First-principles data

Formula	Space group	Theory	Result	experiment
N3TaZr	P6_3cm, no. 185	r²SCAN	heat of formation -1.42 eV atom⁻¹	-
CoGd3	Pnma, no. 62	r²SCAN	theoretical density 8.24 g/cm³; formation energy with respect to competing phases 26 meV/atom; cohesive energy per atom 4.21 eV atom⁻¹; N(EF) 0.72 per eV per atom	density 8.29 g/cm³ (Fe3C type, single crystal, X-ray density, single-crystal X-ray diffraction)
HfMgN2	R-3m, no. 166	r²SCAN	theoretical density 8.54 g/cm³; cohesive energy per atom 6.08 eV atom⁻¹	-
CoGa4K	Pmma, no. 51	r2SCAN+rVV10	bulk modulus B 39 GPa	-